compound  system  method  mean length of the Ge–F bonds [Å]  mean Ge–O(hydroxo) distance [Å]  no. of H-bonds donated to outer H₂O  count of accepted hydrogen bonds from outer-sphere water
[GeF₅(OH)]2- in aqueous media  octahedral coordination, spin singlet  B3LYP-D4/C-PCM with 12 explicit outer waters  1.848  1.837  1  7